{"formula": "baddeleyite-type HfO2", "case": "rhodium interstitial (Rh_i), N↑ − N↓ equivalent to 1 μB at q = 0 and 0 μB at q = -1", "xc": "HISS", "remark": "one charge is never the lowest (negative U); a lower electronic state was found; such values missed their lab check", "vertical absorption energy for exciting an electron from the defect at charge -1 to the conduction band [eV]": 2.95}